Calculated properties

We ran r²SCAN+rVV10 on the Al$_\text{Zn}$ defect in Ca$_3$OZn (space group R-3m, No. 166) (sublattice concentration 1/7) and found that its density of states within about 0.4 eV of the Fermi level is 0.535 states/eV per atom.
When a neutral Cr vacancy in Nb2CrFe3 (space group R-3m) (24-atom cell) is calculated with r²SCAN (remark: doubtful), the density of states within about 0.4 eV of the Fermi level is 1.041 states/eV per atom, the spin polarisation near the Fermi level is 5.95 % and the largest spin moment on one atom is 2.256 μB.